Calculated properties

1. Ag9In2Bi (P4/mmm, #123), neutral V_In defect, pure-element reservoirs, 24-atom supercell: DFT-HSE06 (remark: doubtful: it includes the strain energy of another functional's geometry) defect formation energy 1.0 eV
2. Ga4NP2As (P3m1, #156), neutral Ga_As defect, 32-atom simulation cell: vdW-DF3-opt2 density of states within about 0.4 eV of the Fermi level 0.072 states/eV per atom
3. BaPt2As2 (I4/mmm, #139): HSEsol density of states within about 0.2 eV of the Fermi level 0.354 states/eV per atom
4. HfNbS2Te2 (Cm, #8): vdW-DF3-opt1 (remark: doubtful: the average over energy may be far from the value at the Fermi level itself, and can even change the other way) density of states within about 0.4 eV of the Fermi level 0.483 states/eV per atom
5. ZrPdAg (P4/nmm, #129): r2SCAN+SOC density of states within about 0.4 eV of the Fermi level 0.598 states/eV per atom
6. Sr3In2Sn2 (Immm, #71): DFT-r2SCAN lattice constant a 4.621 Å, lattice constant b 5.008 Å, lattice constant c 20.67 Å
7. WRuCu2Al6 (Amm2), (010) surface, 8.5 Å film: DFT-r2SCAN surface energy 1.5 J/m²
8. (100) Sr2ZnPAs surface (Cmc21, #36), slab thickness = 8.4 Å: DFT-r2SCAN ionization potential 3.2 eV
9. (11-20) Mg3Pd surface (P63/mmc, #194), slab thickness = 6.9 Å: DFT-HSE06 (remark: doubtful: it includes the strain energy of another functional's geometry) surface energy 0.9 J/m²
10. Lu4PdPt3Si4 (C2, #5): BEEF-vdW (remark: doubtful: it includes the strain energy of another functional's geometry) energy of formation -1.0 eV per atom
11. Sr2Pt4CuAl3 (P-4m2, #115), neutral V_Al defect (4-fold site), pure-element reservoirs, 30-atom supercell: MS0 (remark: doubtful: it includes the strain energy of another functional's geometry) defect formation energy 2.2 eV
12. (101) NiCu2Al3 surface (P4/mmm, #123), slab thickness = 11.2 Å: DFT-PBEsol density of states within about 0.2 eV of the Fermi level 0.343 states/eV per atom
13. Pt3Ni (R-3m, #166): MEAM (force field) volume 14 Å³ per atom
14. ordered Mg3In0.5Al0.5 (P4/mmm, #123), Mn_Mg defect (next to 4 In and 8 Mg), sublattice concentration 1/24: r2SCAN+rVV10 (remark: doubtful) net spin moment of the cell 3.459 μB
15. MgCdSSe (Pm, #6), As_S defect (next to 3 Cd and 1 Mg), sublattice concentration 1/8: r2SCAN+D4 substitution energy 3.0 eV
16. Sc3Cu2Ga3 (Cmcm), Lu substituting for Sc (next to 4 Cu, 7 Ga and 4 Sc), 1 in 18: DFT-r2SCAN lattice constant a 4.123 Å, lattice constant b 9.888 Å, lattice constant c 13.63 Å, mean distance from the doped site to its 15 nearest neighbours 3.120 Å, change in volume per atom 0.462 %
17. (010) ordered Sc0.5In0.5N surface (Pmma, #51), slab thickness = 8.1 Å: DFT-HSE06 ionization potential 4.0 eV
18. (010) AuAlS2 surface (P2/c, #13), slab thickness = 10.6 Å: DFT-r2SCAN ionization potential 5.5 eV
19. TiSnSSe3 (Pm, #6), atomically thin sheet, 2 ML: DFT-r2SCAN work function 6.0 eV
20. (100) V2WCr3 surface (Cmmm, #65), slab thickness = 6.2 Å: DFT-HSE06 density of states within about 0.2 eV of the Fermi level 0.888 states/eV per atom
21. BiSeCl (Pnma): DFT-PBEsol energy of formation -0.7 eV per atom
22. Fe3B2 (P4/mbm), Mn substituting for Fe (4-fold site), 1 in 24: DFT-r2SCAN density of states within about 0.4 eV of the Fermi level 0.394 states/eV per atom, spin polarisation near the Fermi level -23.69 %, net spin moment of the cell 57.88 μB, largest spin moment on one atom 3.031 μB
23. YAgSSe (P21, #4): DFT-PBEsol lowest optical phonon at the zone centre (negative if imaginary) 44.32 cm⁻¹
24. L12 FePd3, In_Pd defect, sublattice concentration 1/24: DFT (LDA) (remark: doubtful: it includes the strain energy of another functional's geometry) substitution energy -0.7 eV